{"formula": "O dangling bond (backed by one Al) with F in place of the O near the interface of amorphous Al2O3 on monolayer WSe2", "case": "z = 1.0 Å into amorphous Al2O3, with z = 0 at interface 2", "xc": "r2SCAN+rVV10", "remark": "one site in one model; shallow levels aren't counted", "stable charge across the gap of monolayer WSe2 [e]": 0.00}